Computed values

At the r2SCAN on HSE06 geometries level, Mg on B's site next to a vacancy of N in BN in F-43m (charge +1, spin 1/2, about C3v symmetry, nucleus: B with 4 N at 1.55 to 1.57 Å, 2.56 Å from the atom with the most spin, mean of 3 alike) (remark: the sign means little, as η is near 1) shows a boron-11 quadrupole coupling constant (QCC) of -0.40 MHz.